{"compound": "YFeF6", "space_group": "Fm-3m", "system": "(001) surface, 12.3 Å film", "method": "DFT-LDA", "largest atomic spin magnetic moment [μB]": 3.768}
{"compound": "Cs2MoF5", "space_group": "P4/mmm", "method": "r2SCAN meta-GGA", "largest atomic spin magnetic moment [μB]": 2.535}